DFT results

Q: What does r²SCAN give for Ac2O2Te in I4/mmm, tetragonal?
A: The ⟨V_Bader⟩(Ac) is 23.9 Å3, the ⟨V_Bader⟩(O) is 14.8 Å3 and the ⟨V_Bader⟩(Te) is 46.2 Å3.

Q: What does r²SCAN give for Tm3Pt2Ga9 in Immm, orthorhombic?
A: The 44 component of the elastic stiffness tensor in Voigt notation is 74.7 GPa, the 55 component of the elastic stiffness tensor in Voigt notation is 82.7 GPa and the 66 component of the elastic stiffness tensor in Voigt notation is 35.6 GPa.

Task: estimate the r2SCAN+rVV10 result for C13H18O2 in P-1, triclinic.
Answer: minimum C–H interatomic distance 1.08 Å, minimum C–O interatomic distance 1.22 Å and first-neighbor distance r(C–C) 1.33 Å

Task: estimate the r²SCAN result for NaBaAsF6 in P312, trigonal.
Answer: formation energy relative to the convex hull 116 meV per atom, cohesion energy 4.21 eV per atom and crystallographic density Dx 3.73 g/cm3

Task: estimate the r²SCAN result for EuPdAu4 in R3m, rhombohedral.
Answer: DOS at the Fermi level (SOC included) 0.61 per eV per atom

Task: estimate the r²SCAN result for Pd6ZnAl in Cmmm.
Answer: per-atom electron population of the occupied Pd(4d) states 9.4, occupied Pd 4d band centre relative to EF -2.65 eV, per-atom electron population of the occupied Zn(3d) states 10, occupied Zn 3d band centre relative to EF -6.93 eV, per-atom electron population of the occupied Al(3p) states 2.0 and occupied Al 3p band centre relative to EF -3.76 eV

Q: What does r²SCAN give for LaNi3Al2 in P6/mmm?
A: The wavelength of the dip in reflectivity is 540 nm and the reflectivity at the dip is 41 %.

Q: What does HSE06 give for ZrTe2S in P21/m?
A: The theoretical bandgap is 0.00 eV.